Computed values

When an N dangling bond (backed by three Ga) near the interface of Si3N4 on the polar faces of GaN (0.8 Å into the GaN from interface 2, the N face, (000-1), of GaN against Si3N4, total charge 0, reaction: N• + H2 → N-H + H) is calculated with r²SCAN (remark: one path at one site in one model; not checked against measurements), the ΔE of reaction, isolated reactants to isolated products is -0.10 eV.

When a near-interface Si dangling bond with three Si back-bonds at HfSiO4/Si(001) (0.5 Å into the Si from interface 2, the lower (001) face of Si against HfSiO4, total charge 0, reaction: Si• + HCl → Si-Cl + H) is calculated with HISS (remark: one path at one site in one model; not checked against measurements), the ΔE of reaction, isolated reactants to isolated products is 0.64 eV.

We ran HISS on an As3≡Ga• dangling bond near the HfO2/GaAs(110) interface (1.0 Å into the GaAs from interface 2, the lower (110) face of GaAs against HfO2, total charge 0, reaction: Ga• + HF → Ga-F + H) (remark: one path at one site in one model; not checked against measurements) and found that its ΔE of reaction, isolated reactants to isolated products is 0.43 eV.

When a Si dangling bond (backed by two Si and one Ge, a centre of the Pb family) near the interface of SiO2 on Si0.5Ge0.5(001) strained to Si (0.9 Å into the Si0.5Ge0.5 from interface 1, total charge 0, reaction: Si• + HF → Si-F + H) is calculated with HSE (remark: one path at one site in one model; an end point may not be fully relaxed; not checked against measurements), the ΔE of reaction, isolated reactants to isolated products is 0.33 eV.

When a C dangling bond (backed by three Si) near the interface of SiO2 on the polar faces of 4H-SiC (0.8 Å into the 4H-SiC from interface 2, the C face, (000-1), of 4H-SiC against SiO2, total charge 0, reaction: C• + H2 → C-H + H) is calculated with HISS (remark: one path at one site in one model; the same calculation in HSE06 missed its lab check), the ΔE of reaction, isolated reactants to isolated products is 0.15 eV.

We ran HISS on a Ge dangling bond (backed by three Ge) near the interface of GeO2 on Ge(001) (model 2) (0.2 Å into the Ge from interface 2, total charge 0, reaction: Ge• + H2 → Ge-H + H) (remark: one path at one site in one model; not checked against measurements) and found that its ΔE of reaction, isolated reactants to isolated products is 1.36 eV.

We ran r2SCAN+rVV10 on a Si• dangling bond, back-bonded to O, O and Ge, near the SiO2/Ge(001) interface (1.1 Å into the amorphous SiO2 from interface 2, total charge 0, reaction: Si• + HF → Si-F + H) (remark: one path at one site in one model; not checked against measurements) and found that its ΔE of reaction, isolated reactants to isolated products is -0.63 eV.

We ran LC-ωPBE on an O_3≡Si• defect near the SiO2/Si(001) interface (model 4) (3.3 Å into the amorphous SiO2 from interface 1, total charge 0, reaction: Si• + HF → Si-F + H) (remark: one path at one site in one model; not checked against measurements) and found that its ΔE of reaction, isolated reactants to isolated products is -1.05 eV.

When a N3≡Ga• dangling bond near the Al2O3/Al0.25Ga0.75N(0001) interface (0.9 Å into the Al0.25Ga0.75N from interface 1, the Ga face, (0001), of Al0.25Ga0.75N against Al2O3, total charge 0, reaction: Ga• + HF → Ga-F + H) is calculated with r²SCAN (remark: one path at one site in one model; not checked against measurements), the ΔE of reaction, isolated reactants to isolated products is 0.35 eV.

When Si dangling bond back-bonded to two N and one O near the Si2N2O/Si(001) interface (3.4 Å into the amorphous Si2N2O from interface 2, total charge 0, reaction: Si• + HF → Si-F + H) is calculated with r²SCAN (remark: one path at one site in one model; an end point may not be fully relaxed; not checked against measurements), the ΔE of reaction, isolated reactants to isolated products is -0.01 eV.

We ran LC-ωPBE on three-coordinated Si bonded to one Ge, one O and one Si near the interface of HfO2/SiO2 on Si0.5Ge0.5(001) biaxially strained to Si (0.7 Å into the Si0.5Ge0.5 from interface 1, the upper (001) face of Si0.5Ge0.5 against SiO2, total charge 0, reaction: Si• + H2 → Si-H + H) (remark: one path at one site in one model; the same calculation in HSE06 missed its lab check) and found that its ΔE of reaction, isolated reactants to isolated products is 0.87 eV.